DFT results

In2Bi (space group P63/mmc) was studied in PBE, where its volume equals 29.9 Å³ per atom.

Within PBE, HfZrSe4 (space group Pmmn) is found to have a volume of 24.1 Å³ per atom.

Within PBEsol, Y₂SiWO₈ (space group I4̄, tetragonal) (uniaxially strained by +1.5% along [001]) is found to have a volume of 11.6 Å³ per atom.

Within PET-OMAD-S (machine-learned potential), MgCr₆Al₂GaAs₃ (space group P6̄m2, hexagonal) (-1% isotropic strain within the (0001) plane) is found to have a volume of 13.5 Å³ per atom.